Calculated properties

GeSi2C2Sn (space group I-4m2), (100) surface, 5.2 Å film
functional: r2SCAN
remark: doubtful: the cells may differ in a second way, such as a distortion that only some of them made, so their differences needn't come from the stated change
surface energy: 1.55 J m-2